WMoTe4, Sc substituting for Mo in a sheet, 1 in 6 by PBE => workfunction 4.61 eV
ordered Sr0.5Ca0.5(110) surface (space group P4/mmm), thickness t = 14.4 Å by HSE06 => workfunction 2.59 eV
titanium palladium silicide (TiPdSi2) (space group Pmn2_1), (100) slab, thickness t = 5.9 Å by WC => workfunction 4.59 eV
B27 titanium monosilicide(010) surface, thickness t = 9.1 Å by WC => workfunction 3.71 eV